First-principles data

Compound; Symmetry; Theory; Bulk elastic modulus [GPa]
La2O10Te2W; C2/c; r2SCAN meta-GGA; 85